First-principles data

formula  system  functional  result
Si-doped antipolar orthorhombic Pbca HfO$_2$ with 6.25% of the cation sites occupied by Si  polar-phase (111) in-plane lattice, ε$_∥$ = -1%, this phase in its lowest-energy epitaxial orientation, single quasirandom Hf$_{30}$Si$_2$O$_{64}$ supercell  r2SCAN+rVV10  average Bader charge of Si 3.27 e; average Bader charge of Hf 2.73 e; average Bader charge of O -1.38 e
antipolar orthorhombic (Pbca) Hf0.5Zr0.5O2 with Si on 12.5% of the cation sites  stress-free, one quasi-random Hf14Zr14Si4O64 cell  r2SCAN+rVV10  average Bader charge of Si 3.29 e; average Bader charge of Hf 2.73 e; average Bader charge of Zr 2.68 e; average Bader charge of O -1.39 e